DFT results

a-SiO2 with a surface OH coverage of 4.1 per nm², reaction [C4H10O3P]* + Ru(dmbd)(CO)3 → [C4H10O3P]Ru(dmbd)(CO)2* + CO (Ru(dmbd)(CO)3 = tricarbonyl(2,3-dimethylbutadiene)ruthenium) at a full inhibitor layer of butylphosphonic acid (bound by BuPO3H2 + OH* → PC4H10O3* + H2O; 3.4 per nm²), cell footprint 1.45 nm² | HSE06-D3(BJ)//r²SCAN+rVV10 (remark: not checked against measurements; an unconfirmed saddle; one patch of a glass that a learned potential made; the slab has a lower form) | ΔE‡ relative to the separated reactants: 0.93 eV | transition-state energy relative to the adsorbed state: 1.69 eV
a-InGaZnO (In:Ga:Zn = 2:1:1), In atom (bonded to 5 O at 2.05 to 2.38 Å), quenched structure 2, no defects | HSE06 on r²SCAN geometries (remark: such values missed their lab check, which had only other elements; a learned potential made the glass) | ¹¹⁵In quadrupolar coupling constant C_Q: 160 MHz
a-InGaZnO (In:Ga:Zn = 1:3:6), O atom (bonded to 3 Zn; 3.27 Å from the defect) at an O vacancy (charge +2; the missing O was bonded to 1 Ga and 3 Zn; nearest metals Ga at 2.1 Å, Zn at 2.4 Å, Zn at 2.4 Å, Zn at 2.6 Å and Zn at 2.9 Å) | HSE06 on r²SCAN geometries (remark: such values missed their lab check; a learned potential made the glass; includes a lasting rearrangement of the glass) | ¹⁷O quadrupole coupling C_Q (eQV_zz/h): 5.35 MHz
F-terminated m-ZrO2(-111) (18.0 F nm⁻²), surface Zr atom (bonded to 5 F and 3 O; 1.8 Å below the surface's top heavy atom; one of 3 alike) | r²SCAN on r²SCAN+rVV10 geometries (remark: the surface is metastable, as it has a lower form) | Q_Bader of Zr (ground state): 2.76 e | Bader charge on Zr in the core-hole state, including the charge of the hole: 2.88 e
electron-attachment-induced fragmentation of vapor-phase CrO2F into CrO2⁻ and neutral F | ωB97M-V//ωB97X-D3(BJ) (remark: not checked against measurements; the double hybrid and the other functionals disagree) | thermodynamic threshold (T = 0 K): 2.29 eV
h-BN-like AlN with 16.7% Y substitution on the cation sublattice, layers constrained to be planar, in-plane lattice fixed to that of wurtzite (0001) at -2% biaxial strain, one Al40Y8N48 special quasirandom structure | DFT (LDA) (remark: not checked against measurements) | total energy relative to the wurtzite-structure film: 509.9 meV per formula unit
a-InGaZnO4 (cooling rate 270 K/ps), 24 Ga atoms, quenched structure 3, no defects | HSE06 on r²SCAN geometries (remark: such values missed their lab check; a learned potential made the glass) | average magnitude of the ⁷¹Ga quadrupole coupling constant C_Q over all Ga atoms: 17.1 MHz | ⟨abs(C_Q)⟩ of ⁷¹Ga over the 18 sites with 4 Ga–O bonds each: 17.2 MHz | ⟨abs(C_Q)⟩ of ⁷¹Ga over the 6 sites with 5 Ga–O bonds each: 16.8 MHz
4H-SiC (space group P63mc), interstitial iron atom, chemical potentials referenced to the elemental phases | r²SCAN with HSE06 band edges (remark: a lower state may be missing; not checked against measurements) | defect formation enthalpy with the Fermi energy at midgap: 5.40 eV | energetically most favorable charge state, Fermi level halfway between VBM and CBM: 1 e